Within r2SCAN, ordered Sn0.5Ge0.5Si2N4 (I-4, tetragonal) is found to have a bulk elastic modulus of 235 GPa. Within PET-OMat-S (machine-learned potential), Cd3SbI3 (Pm-3m) is found to have a bulk elastic modulus of 31 GPa.